| formula | space group | functional | result |
|---|---|---|---|
| Mg6PdGa2 | P-62m | r²SCAN | B0 55 GPa |
| Y6Mg23Te | Fm-3m | r²SCAN | real part of the dielectric function at 633 nm -9.6; imaginary part of the dielectric function at 633 nm 22 |
| BeFe2PaO6 | P1 | HSE | calculated minimum direct band gap 1.91 eV; calculated energy gap including spin-orbit interaction 1.84 eV |
| Tb4CoCd | F-43m | r²SCAN | ε2^inter(0.5 eV) 79; ε2^inter(0.75 eV) 52; ε2^inter(1 eV) 44; ε2^inter(1.25 eV) 34; ε2^inter(1.5 eV) 25; ε2^inter(2 eV) 20 |
| La2MnIr3Ge4 | P-4m2 | r²SCAN | volume 19.0 Å^3/atom |
| Ca4AuZn3 | Pmm2 | r²SCAN | ΔHf -0.41 eV atom⁻¹ |
| CsGa(SeO4)2 | P-3 | r²SCAN | ΔHf -1.24 eV atom⁻¹ |
| Sc2PSe | R-3m | r²SCAN | ε2^inter(3 eV) 8.1; ε2^inter(5 eV) 9.9 |
| Ba(OH)I·4H2O | P-1 | r²SCAN+rVV10 | conduction-band effective mass 0.44 mₑ |
| RbK3Cu2P2 | Pm | r²SCAN+rVV10 | conduction-band effective mass 0.42 mₑ |
| RbCd2Cl5 | Cmcm | r²SCAN+rVV10 | minimum Cd–Cl interatomic distance 2.56 Å; minimum Rb–Cl interatomic distance 3.25 Å |
| RbGeVSe3 | P2_1/m | r²SCAN+rVV10 | average Rb Bader charge 0.81 e; average Ge Bader charge 0.57 e; average V Bader charge 1.38 e; average Se Bader charge -0.92 e |